Calculated properties

With rev-vdW-DF2, we obtain for solid Ga(hmds)2(C7H13N)H (C7H13N has SMILES C1CN2CCC1CC2) (molecular crystal, space group P-1, 2 formula units per primitive cell) a mean Ga-N bond length of 1.994 Å, a shortest intermolecular H-H contact of 2.08 Å, a shortest intermolecular C-H contact of 2.77 Å and a shortest intermolecular C-C contact of 3.58 Å. With rev-vdW-DF2, we obtain for solid Ga2(C8H15N2)2(Et)4 (C8H15N2 has SMILES CCC(C)N=C1CCC[N-]1) (molecular crystal, space group P21/c, 2 formula units per primitive cell, hypothetical packing copied from the Al analogue) a mean Ga-N bond length of 2.019 Å, a mean Ga-C bond length of 2.004 Å, a shortest intermolecular H-H contact of 2.16 Å, a shortest intermolecular C-H contact of 2.81 Å and a shortest intermolecular C-C contact of 3.64 Å. With rev-vdW-DF2, we obtain for solid Ga(C8H20N3)H2 (C8H20N3 has SMILES CN(C)CC[N-]CCN(C)C) (molecular crystal, space group Pbcn, 4 formula units per primitive cell) a mean Ga-N bond length of 2.177 Å, a shortest intermolecular H-H contact of 2.12 Å, a shortest intermolecular C-H contact of 2.86 Å and a shortest intermolecular C-C contact of 3.51 Å. With rev-vdW-DF2, we obtain for solid Ga(iPr-guan)2(NMe2) (molecular crystal, space group P21/c, 4 formula units per primitive cell) a mean Ga-N bond length of 2.042 Å, a shortest intermolecular H-H contact of 2.15 Å, a shortest intermolecular C-H contact of 2.89 Å and a shortest intermolecular C-C contact of 3.63 Å.